At the rSCAN level, orthorhombic Ni2In in Cmcm, #63 (remark: doubtful: it includes the strain energy of another functional's geometry) shows a relative total energy (P63/mmc phase taken as zero) of -19.29 meV per atom.
At the RPA@r2SCAN level, orthorhombic V3Al in Cmcm, #63 shows a relative total energy (P63/mmc phase taken as zero) of -91.42 meV per atom.
At the OFR2 level, N in P42/mnm (remark: doubtful: it includes the strain energy of another functional's geometry) shows a relative total energy (P63/mmc phase taken as zero) of -8.65 meV per atom.
At the RPA@r2SCAN level, cubic PtSn in Pm-3m, #221 (remark: doubtful: it includes the strain energy of another functional's geometry) shows a relative total energy (P63/mmc phase taken as zero) of 378.1 meV per atom.